(11-20)-oriented trigonal ordered Mg0.5Zn0.5S0.5Se0.5 surface (P3m1), film thickness 12.1 Å
functional: PBE
ionization energy: 6.04 eV

hexagonal NbWS4 (P-6m2)
functional: LDA
remark: doubtful
density of states within about 0.4 eV of the Fermi level: 0.361 states/eV per atom

tetragonal PdAgCu2 (P4/mmm), point defect Cu_Ag⁰, pure-element reservoirs, 32-atom supercell
functional: PET-OMat-S (machine-learned potential)
formation energy: -0.09 eV

(010)-oriented monoclinic In2AlPSb2 surface (Cm), film thickness 4.4 Å
functional: PBEsol
calculated smallest direct gap: 1.531 eV

orthorhombic NiSi2 (nickel disilicide) (Immm), point defect In_Si, doped at 1 in 16, biaxially strained by +2% in the (110) plane
functional: LDA
density of states within about 0.4 eV of the Fermi level: 0.283 states/eV per atom

BeCo2Si (Fm-3m), (110) surface, 9.4 Å film
functional: PBEsol
surface energy: 2.65 J/m²

CuCoTiO4 (Imma), neutral Ti vacancy, 28-atom cell, from the pure elements
functional: PBEsol
formation energy: 8.10 eV

trigonal MgZn2S2Se (P3m1), point defect Se_S⁰ (next to 3 Mg and 1 Zn), 24 atoms per supercell
functional: PBE
mean outward shift of the defect site's first shell of neighbours: 0.082 Å
largest shift of a host atom: 0.087 Å

(11-20)-oriented trigonal GaAlNAs surface (P3m1), film thickness 3.6 Å
functional: PBE+D3(BJ)
ionization energy: 5.46 eV

YSc2InN4 (I-4m2), (100) surface, 9.3 Å film
functional: PBE
remark: doubtful: it includes the strain energy of another functional's geometry
surface energy: 0.85 J/m²

rock-salt strontium telluride
functional: r²SCAN
lattice constant a: 6.711 Å
expt.: a = 6.65 Å (rock salt)

tetragonal RuAl (ruthenium aluminide) (P4/mmm), +3% biaxial strain in the (001) plane
functional: PBEsol
lattice constant a: 3.065 Å
lattice constant c: 2.901 Å

AlB2-type vanadium diboride
functional: LDA
density of states within about 0.4 eV of the Fermi level: 0.381 states/eV per atom

monoclinic NbReSi4 (C2/m)
functional: PBE
density of states within about 0.2 eV of the Fermi level: 0.194 states/eV per atom

(11-20)-oriented trigonal Ga3As2Sb surface (P3m1), film thickness 8.4 Å
functional: AM05
electron affinity: 3.72 eV

(11-20)-oriented trigonal InYAl2N4 surface (P3m1), film thickness 6.8 Å
functional: PBEsol
remark: doubtful: it includes the strain energy of another functional's geometry
surface energy: 1.22 J/m²